Calculated properties

r²SCAN+rVV10 gives the initially bare amorphous InGaZnO₄ surface at an adsorbed HCl coverage of 1.7 nm⁻² (A = 1.16 nm² per surface cell) (remark: a rebuilt layer, which a real surface needn't reach; from a provisional projection; one patch of a glass that a learned potential made) a bond-averaged Cl-Ga ICOHP for added Cl atoms with Ga coordination number 1 of -7.19 eV and a mean ICOBI per Cl–Ga bond, added Cl with 1 Ga neighbors of 0.90.
r²SCAN+rVV10 predicts that initially bare GaN(10-10), after adsorbing 3.0 HCl per nm² (0.99 nm² cell) (remark: from a provisional projection) has a bond-averaged Cl-Ga ICOHP for added Cl atoms with Ga coordination number 1 of -6.92 eV and a mean ICOBI per Cl–Ga bond, added Cl with 1 Ga neighbors of 0.86.
r²SCAN+rVV10 gives the hydroxylated β-Ga₂O₃(010) surface (5.8 terminal OH nm⁻², 5.8 bridging OH nm⁻²) after substitution of Cl for 11.6 OH nm⁻² (A = 1.37 nm² per surface cell) (remark: a rebuilt layer, which a real surface needn't reach; from a provisional projection) a bond-averaged Cl-Ga ICOHP for added Cl atoms with Ga coordination number 2 of -4.49 eV and a mean ICOBI per Cl–Ga bond, added Cl with 2 Ga neighbors of 0.55.